Calculated properties

At the r2SCAN+rVV10 level, the reaction Si-H* + SiH2(NEt2)2 → Si-NEt2* + SiH3(NEt2) (ligand's swap with surface hydrogen) on H-terminated Si(100)-(2×1) with one H per dimer atom (computational cell spanning 1.18 nm^2) (remark: crowded by its periodic images) shows a μz(TS) − μz(initial surface) per cell with z pointing out of the surface of 0.44 e Å, a Hirshfeld (stockholder) charge of the reacting H atom in the transition structure of -0.12 e and a Hirshfeld (stockholder) charge of the reacting N atom in the transition structure of -0.09 e.
At the r2SCAN+rVV10 level, the etch step (*Ge)SiH2Cl + HF(g) + H2O(g) → *GeH + H2O(g) + SiH2ClF(g) (HF breaking the last Si-Ge back bond, with H2O as the proton's relay) on hydrogen-terminated germanium (111) with one Ge-H bond per top-layer atom (lateral cell size: 1.25 nm²) shows a Δμ per cell along the outward normal (final minus initial surface, any gaseous product removed) of 0.09 e Å.